{"formula": "Al(dmap)I2 adsorbed on Al/Cu-terminated η2-CuAl(001) (axes b < c < a)", "case": "dmap: 1-dimethylamino-2-propoxide", "xc": "rev-vdW-DF2", "remark": "some starts fell apart, so it may be short-lived", "r(Al–O) within the adsorbate [Å]": 1.86, "r(C–O) within the adsorbate [Å]": 1.46, "longest C–N bond in the adsorbed species [Å]": 1.50, "longest Al–I bond in the adsorbed species [Å]": 2.75}